First-principles data

| Compound | Symmetry | Theory | Remark | Calculated lowest direct bandgap [eV] |
|---|---|---|---|---|
| TlSiS3 | P-31m, No. 162 | rev-vdW-DF2 | doubtful: the gap is so narrow that the bands may be crossed or inverted | 0.757 |